Simulation summary

We ran MACE-MPA-0 (machine-learned potential) on hexagonal P1 Sb1 Sc1 Ta1 (P6̄m2) (P6̄m2 configuration, 35% heteroatomic pairs) and found that its E_rel (reference: P6̄m2 ordering, 30% unlike pairs) is -7.409 meV atom⁻¹.

When trigonal ordered GaTe₀.₅Se₀.₅ (P3m1) is calculated with PBE+D3(BJ), the E_rel (reference: P6̄m2 ordering, 30% unlike pairs) is -0.011 meV atom⁻¹.

We ran LDA on NbSeTe (P-3m1) (remark: doubtful: it includes the strain energy of another functional's geometry) and found that its E_rel (reference: P6̄m2 ordering, 30% unlike pairs) is -9.020 meV atom⁻¹.

When trigonal S1 Se1 W1 (P3m1) is calculated with rev-vdW-DF2 (remark: doubtful: it includes the strain energy of another functional's geometry), the E_rel (reference: P6̄m2 ordering, 30% unlike pairs) is -4.371 meV atom⁻¹.

When hexagonal I1 P1 Ta1 (P6̄m2) (P6̄m2 configuration, 35% heteroatomic pairs) is calculated with LDA (remark: doubtful: it includes the strain energy of another functional's geometry), the E_rel (reference: P6̄m2 ordering, 30% unlike pairs) is -96.90 meV atom⁻¹.